Calculated properties

DFT-r2SCAN predicts that LiIn$_{5}$Te$_{8}$ in C2 has a m$_{h}$* (harmonic average over directions) of 0.290 m_0.

DFT-r2SCAN predicts that Mg$_{2}$GeSnO$_{6}$ in Cc (+0.5% biaxial strain in the (100) plane) has a m$_{h}$* (harmonic average over directions) of 4.750 m_0, a strain energy of 0.174 meV/atom and an average of the two in-plane principal stresses (tension taken as positive) of 0.746 GPa.

DFT-PBEsol predicts that InGaAlN$_{3}$ in Cm has a m$_{h}$* (harmonic average over directions) of 0.435 m_0.

DFT (LDA) predicts that a 2D slab of Ge$_{4}$P$_{2}$BrCl (+6% uniaxial strain in its plane, at right angles to a shortest lattice vector) (remark: doubtful) has a m$_{h}$* (harmonic average over directions) of 0.494 m_0.

DFT-PBEsol predicts that ordered CuI$_{0.25}$Cl$_{0.75}$ in P$\bar{4}$3m (-3% biaxial strain in the (111) plane) has a m$_{h}$* (harmonic average over directions) of 0.834 m_0, a strain energy of 8.156 meV/atom and an average of the two in-plane principal stresses (tension taken as positive) of -1.354 GPa.

DFT-PBEsol gives MgZnSSe in P3m1 a m$_{h}$* (harmonic average over directions) of 0.399 m_0.

DFT-PBEsol gives antifluorite lithium selenide a m$_{h}$* (harmonic average over directions) of 0.559 m_0.

Experiment gives unstrained GaP (cubic, F-43m) a hole mass of 0.6 m_e. r²SCAN+D4 gives wurtzite gallium(III) phosphide in P6$_{3}$mc (+0.8% uniaxial strain along [11-20]) a m$_{h}$* (harmonic average over directions) of 0.283 m_0, a strain energy of 0.540 meV/atom and a tension-positive uniaxial stress of 1.179 GPa.

MS2 gives ordered WSe$_{1.5}$Te$_{0.5}$ in P3m1 a m$_{h}$* (harmonic average over directions) of 0.922 m_0.

DFT-PBE gives yttrium oxychloride in Cmme (on the lattice of NdOCl) (remark: doubtful) a m$_{h}$* (harmonic average over directions) of 1.325 m_0.

r²SCAN+D3(BJ) predicts that Sc$_{4}$Y$_{3}$N$_{7}$ in C2/m has a m$_{h}$* (harmonic average over directions) of 0.369 m_0.

DFT-PBEsol gives In$_{2}$AlGaO$_{6}$ in R3 (remark: doubtful) a m$_{h}$* (harmonic average over directions) of 1.868 m_0.

DFT-PBEsol gives AgLiTa$_{2}$O$_{6}$ in R3 (remark: doubtful) a m$_{h}$* (harmonic average over directions) of 1.843 m_0.

DFT-PBE predicts that In2AlP2As in P3m1 (-3% biaxial strain in the (0001) plane) has a m$_{h}$* (harmonic average over directions) of 0.173 m_0, a strain energy of 20.61 meV/atom and an average of the two in-plane principal stresses (tension taken as positive) of -4.478 GPa.

DFT (LDA) gives MgPb$_{3}$O$_{4}$ in I4mm (remark: doubtful) a m$_{h}$* (harmonic average over directions) of 2.839 m_0.

MS2 gives SnTiI$_{8}$ in P2 (remark: doubtful) a m$_{h}$* (harmonic average over directions) of 0.714 m_0.